Task: estimate the PBE result for cesium hexafluoroniobate (CsNbF6) (space group P6_3mc).
Answer: formation energy per atom -3.2 eV atom⁻¹